Within r2SCAN on r2SCAN+rVV10 geometries, a surface Cu atom (bonded to 8 Cu, and to 2 C of the adsorbate; 0.2 Å above the adsorbate-free surface's top heavy atom) beside intact adsorbed C2H4 on uncovered (100) face of copper (adsorbed at an areal density of 0.99/nm²) is found to have a Bader charge of Cu (ground state) of 0.16 e and a Bader charge of Cu (with the core hole, counting its charge) of 0.62 e.